Calculated properties

Calculations on oxygen-site nitrogen adjacent to a zinc-site vacancy in zincite (ZnO) (Q = +1, S = 1, ~C1) with DD-PBE0 on HSE06 geometries (remark: such values missed their lab check; not corrected for spin contamination) yield an axial ZFS D_SS from the spin-spin interaction alone of 34667 MHz and a magnitude of the spin-spin contribution to the fine-structure parameter E of 211 MHz.

With r²SCAN on HSE06 geometries, we obtain for silicon-site yttrium in β-Si3N4 (charge state +1, S = 1, approximately Cs symmetry) (remark: such values missed their lab check; not corrected for spin contamination) an axial ZFS D_SS from the spin-spin interaction alone of 34271 MHz and a magnitude of the spin-spin contribution to the fine-structure parameter E of 192 MHz.

With DD-PBE0 on HSE06 geometries, we obtain for a lattice vacancy adjacent to a lattice vacancy in cubic diamond (C) (Q = 0, S = 1, ~C2) (remark: such values missed their lab check; the ground state is unsure; may be spin-contaminated; not corrected for spin contamination) an axial ZFS D_SS from the spin-spin interaction alone of 3706 MHz and a magnitude of the spin-spin contribution to the fine-structure parameter E of 347 MHz.

Calculations on a vacancy of Ti in anatase TiO2 in I41/amd (charge 0, spin 1, about C1 symmetry) with r²SCAN on HSE06 geometries (remark: such values missed their lab check; the state is in doubt; not corrected for spin contamination; values under 150 MHz may be the supercell's) yield an axial ZFS D_SS from the spin-spin interaction alone of 56181 MHz and a magnitude of the spin-spin contribution to the fine-structure parameter E of 116 MHz.

Calculations on oxygen-site nitrogen in cubic In2O3 (Q = +3, S = 1, ~C1) with PBEsol on HSE06 geometries (remark: such values missed their lab check; not corrected for spin contamination) yield an axial ZFS D_SS from the spin-spin interaction alone of 28376 MHz and a magnitude of the spin-spin contribution to the fine-structure parameter E of 216 MHz.

With DD-PBE0 on HSE06 geometries, we obtain for oxygen-site nitrogen adjacent to oxygen-site nitrogen in α-Al2O3 (Q = +2, S = 1, ~C1) (remark: such values missed their lab check; not corrected for spin contamination) an axial ZFS D_SS from the spin-spin interaction alone of 20883 MHz and a magnitude of the spin-spin contribution to the fine-structure parameter E of 198 MHz.

Calculations on oxygen-site carbon adjacent to silicon-site phosphorus in alpha-quartz SiO2 in No. 154 (Q = +1, S = 1, ~C1) with r²SCAN on HSE06 geometries (remark: such values missed their lab check; not corrected for spin contamination) yield an axial ZFS D_SS from the spin-spin interaction alone of 25104 MHz and a magnitude of the spin-spin contribution to the fine-structure parameter E of 300 MHz.

Calculations on substitutional zinc adjacent to a lattice vacancy in c-Si (net charge -2, S = 1 spin state, roughly trigonal (C_3v)) with DD-PBE0 on HSE06 geometries (remark: such values missed their lab check; not corrected for spin contamination) yield an axial ZFS D_SS from the spin-spin interaction alone of 561 MHz and a magnitude of the spin-spin contribution to the fine-structure parameter E of 0.00 MHz.

Calculations on a vacancy of Si next to interstitial F in 4H-SiC in P63mc (4H polytype, charge -1, spin 1, on the hexagonal site of Si, about Cs symmetry) with DD-PBE0 on HSE06 geometries (remark: such values missed their lab check; not corrected for spin contamination; values under 150 MHz may be the supercell's) yield an axial ZFS D_SS from the spin-spin interaction alone of 1797 MHz and a magnitude of the spin-spin contribution to the fine-structure parameter E of 109 MHz.

Calculations on a nitrogen self-interstitial in wurtzite AlN in No. 186 (charge state +1, S = 1, approximately Cs symmetry) with DFT-HSE06 (remark: such values missed their lab check; not corrected for spin contamination; values under 150 MHz may be the supercell's) yield an axial ZFS D_SS from the spin-spin interaction alone of 19031 MHz and a magnitude of the spin-spin contribution to the fine-structure parameter E of 7 MHz.

With r²SCAN on HSE06 geometries, we obtain for oxygen-site nitrogen in hexagonal GeO2 (Q = +1, S = 1, ~C1) (remark: such values missed their lab check; a lower, rearranged state exists; not corrected for spin contamination) an axial ZFS D_SS from the spin-spin interaction alone of 51802 MHz and a magnitude of the spin-spin contribution to the fine-structure parameter E of 305 MHz.

With DFT-HSE06, we obtain for oxygen-site carbon in periclase (MgO) (charge +2, spin 1, about C2v symmetry) (remark: such values missed their lab check; this charge is never the stable one; not corrected for spin contamination; values under 150 MHz may be the supercell's) an axial ZFS D_SS from the spin-spin interaction alone of 22081 MHz and a magnitude of the spin-spin contribution to the fine-structure parameter E of 63 MHz.

With DFT-HSE06, we obtain for interstitial N in β-Ga2O3 in C2/m (charge +1, spin 1, about Cs symmetry) (remark: such values missed their lab check; not corrected for spin contamination; values under 150 MHz may be the supercell's) an axial ZFS D_SS from the spin-spin interaction alone of 31412 MHz and a magnitude of the spin-spin contribution to the fine-structure parameter E of 17 MHz.

With DFT-HSE06, we obtain for an indium-site vacancy in zinc-blende InP (charge -1, spin 1, about C2v symmetry) (remark: such values missed their lab check; a lower, rearranged state exists; the ground state is unsure; not corrected for spin contamination; values under 150 MHz may be the supercell's) an axial ZFS D_SS from the spin-spin interaction alone of -1010 MHz and a magnitude of the spin-spin contribution to the fine-structure parameter E of 120 MHz.

With PBEsol on HSE06 geometries, we obtain for a vacancy of Si in HfSiO4 in I41/amd (charge 0, spin 1, about C1 symmetry) (remark: such values missed their lab check; a lower, rearranged state exists; the state is in doubt; not corrected for spin contamination) an axial ZFS D_SS from the spin-spin interaction alone of 42793 MHz and a magnitude of the spin-spin contribution to the fine-structure parameter E of 182 MHz.

With r²SCAN on HSE06 geometries, we obtain for oxygen-site carbon in monoclinic ZrO2 (Q = +2, S = 1, O site, CN 3, avg. d(O–Zr) = 2.09 Å, ~C1) (remark: such values missed their lab check; this charge is never the stable one; the ground state is unsure; not corrected for spin contamination; values under 150 MHz may be the supercell's) an axial ZFS D_SS from the spin-spin interaction alone of 17012 MHz and a magnitude of the spin-spin contribution to the fine-structure parameter E of 113 MHz.

With PBEsol on HSE06 geometries, we obtain for Al on Ga's site next to interstitial N in wurtzite GaN in P63mc (charge +1, spin 1, about Cs symmetry) (remark: such values missed their lab check; not corrected for spin contamination; values under 150 MHz may be the supercell's) an axial ZFS D_SS from the spin-spin interaction alone of 14922 MHz and a magnitude of the spin-spin contribution to the fine-structure parameter E of 16 MHz.

With PBEsol on HSE06 geometries, we obtain for a vacancy of B next to a vacancy of N in BN in F-43m (charge +2, spin 1, about C3v symmetry) (remark: such values missed their lab check; not corrected for spin contamination) an axial ZFS D_SS from the spin-spin interaction alone of 3346 MHz and a magnitude of the spin-spin contribution to the fine-structure parameter E of 0.00 MHz.